Calculations on MgPdCuO$_{4}$ [Imma, no. 74] with r²SCAN+D3(BJ) yield a largest on-site spin moment of 0.676 μ_B.

With r2SCAN, we obtain for a neutral Mo monovacancy (VMo) (site 5 of 7) in Nb$_{3}$Mo$_{13}$ [Amm2, no. 38] (supercell size: 32 atoms) an average DOS within approximately ±0.4 eV of the Fermi level of 0.594 states/eV per atom.

Calculations on MoPt9In2 [P4/mmm] with BEEF-vdW yield an average DOS within approximately ±0.4 eV of the Fermi level of 0.634 states/eV per atom.

With HSE06, we obtain for an Al dopant on a Si site (AlSi) in PtSi$_{2}$ [Pnnm, no. 58] (1 out of 16) a ΔE$_{sub}$ of 0.00 eV.

With BEEF-vdW, we obtain for the (001) surface of Co2Ni [I41/amd] (5.2 Å film) (remark: doubtful) a net spin moment of 1.44 μB/atom.

With GAM, we obtain for neutral antisite Pb on the Th sublattice (PbTh) in Rb$_{2}$ThPbS$_{4}$ [P2/m, no. 10] (supercell size: 32 atoms, reference: pure elements) (remark: doubtful: it includes the strain energy of another functional's geometry) a formation energy E$_{f}$ of 5.98 eV.

Calculations on a Pb dopant on a Mg site (PbMg) in antifluorite Mg$_{2}$C (1 out of 32) with PBEsol (remark: doubtful) yield a total magnetization of the cell of 0.222 μ_B and a largest on-site spin moment of 0.031 μ_B.

With r2SCAN, we obtain for Y$_{2}$PtNiC [P4/mmm, no. 123] an average DOS within approximately ±0.4 eV of the Fermi level of 0.464 states/eV per atom.

With vdW-DF-cx, we obtain for MoPt$_{5}$Cu$_{4}$ [P4/mmm, no. 123] an average DOS within approximately ±0.2 eV of the Fermi level of 0.754 states/eV per atom.

Calculations on Cd$_{2}$ZnSeTe$_{2}$ [I-4m2, no. 119] with optB88-vdW yield a m$_{e}$* of 0.05 mₑ.

Calculations on a neutral Ba monovacancy (VBa) in BaS [R-3m, no. 166] (32-atom supercell at +0.8% (111) epitaxial strain) with PBEsol yield a mean radial displacement of the defect's first coordination shell (positive outward) of 0.167 angstrom and a largest displacement magnitude among host-lattice atoms of 0.167 angstrom.

With PBEsol, we obtain for a Ru dopant on a Zn site (RuZn) in 2H-ZnS (1 out of 18) (remark: doubtful: a missing or small moment may come from starting with too little spin, or none) a total magnetization of the cell of 2 μ_B and a largest on-site spin moment of 1.071 μ_B.